Calculated properties

Q: What does r2SCAN give for InSiCN [P3m1, trigonal]?
A: The heat of formation is -0.20 eV/atom.

Task: estimate the PET-MAD-S 1.6 (machine-learned potential) result for cesium hexafluorotantalate(V) (CsTaF6) [Fm-3m, cubic].
Answer: heat of formation -3.51 eV/atom

Task: estimate the PET-OMAD-S (machine-learned potential) result for TiSi2C3 [P3m1, trigonal].
Answer: heat of formation -0.13 eV/atom

Task: estimate the PET-OMAD-S (machine-learned potential) result for WNbS4 [P2/m, monoclinic] (remark: doubtful: it includes the strain energy of another functional's geometry).
Answer: heat of formation -0.82 eV/atom

Q: What does optB86b-vdW give for Rh2SbAsSe2 [P21, monoclinic] (remark: doubtful: it includes the strain energy of another functional's geometry)?
A: The heat of formation is -0.54 eV/atom.

Task: estimate the LDA result for GaCd2AgO4 [Pmn21, orthorhombic] (remark: doubtful: it includes the strain energy of another functional's geometry).
Answer: heat of formation -1.30 eV/atom

Q: What does HSE06 give for ZnCdMg2Te4 [I-42m, tetragonal]?
A: The heat of formation is -0.82 eV/atom.

Q: What does LDA give for CsLuCdBr6 [P312]?
A: The heat of formation is -1.79 eV/atom.

Q: What does HSE06 give for Sr3V2O6 [I4/mmm]?
A: The heat of formation is -2.79 eV/atom.

Task: estimate the PBEsol result for Cd3STe2 [Cmc21, orthorhombic].
Answer: heat of formation -0.46 eV/atom

Task: estimate the r2SCAN result for ThNa2Rb2O4 [C2/m, monoclinic].
Answer: heat of formation -2.29 eV/atom

Task: estimate the WC result for Cu5Ti [F-43m, cubic] (remark: doubtful: it includes the strain energy of another functional's geometry).
Answer: heat of formation -0.02 eV/atom

Task: estimate the AM05 result for CaCdBa2Se4 [P2/m, monoclinic].
Answer: heat of formation -1.58 eV/atom

Q: What does PBEsol give for InRu2Ta [Fm-3m, cubic]?
A: The heat of formation is -0.32 eV/atom.

Task: estimate the PBEsol result for La2SbTe [P4/mmm, tetragonal].
Answer: heat of formation -1.47 eV/atom

Q: What does PET-OMat-S (machine-learned potential) give for TaWMo2C4 [Pmm2]?
A: The heat of formation is -0.23 eV/atom.

Task: estimate the WC result for AgTi3 [P4/mmm, tetragonal] (remark: doubtful: it includes the strain energy of another functional's geometry).
Answer: heat of formation -0.04 eV/atom

Q: What does BLYP give for Ni2TaSi2 [I4/mmm, tetragonal]?
A: The heat of formation is -0.30 eV/atom.

Q: What does rSCAN give for Mg3ZnO4 [R-3m]?
A: The heat of formation is -2.69 eV/atom.

Q: What does PBEsol give for AlGaP2 [P-4m2, tetragonal]?
A: The heat of formation is -0.49 eV/atom.

Q: What does LDA give for Zn2CuNiAg2Ti2 [P-4m2, tetragonal] (remark: doubtful: it includes the strain energy of another functional's geometry)?
A: The heat of formation is -0.10 eV/atom.

Q: What does RPA@r2SCAN give for Mo3B4 [Immm, orthorhombic]?
A: The heat of formation is -0.42 eV/atom.

Task: estimate the HSE06 result for In4N3Sb [Pmm2].
Answer: heat of formation 0.25 eV/atom

Task: estimate the r2SCAN result for Ti2S [P-3m1, trigonal].
Answer: heat of formation -1.08 eV/atom